{"formula": "Pd₃Se₂", "sg": "R32", "xc": "r2SCAN+SOC", "DOS within ~0.4 eV of EF [states/eV per atom]": 0.373}
{"formula": "AuSn(100) surface", "sg": "Pnma", "case": "17.3 Å film", "xc": "TM", "WF [eV]": 4.3}